## Ti5OsAs2 in No. 140
DFT-PBE results
volume: 16.2 Å³ per atom

## Rb2LiCuCl6 in No. 225
r²SCAN+rVV10 results
volume: 23.4 Å³ per atom

## CsVS2 in No. 122
DFT-PBE results
volume: 30.4 Å³ per atom

## TlGa2F7 in No. 139
DFT-r2SCAN results
volume: 12.3 Å³ per atom